Simulation summary

LDA predicts that La2Ni4AsPN2 in Amm2 (remark: doubtful: it includes the strain energy of another functional's geometry) has an enthalpy of mixing ΔH_mix from the Cmcm end members LaNi2AsN and LaNi2PN of -1.517 meV per atom.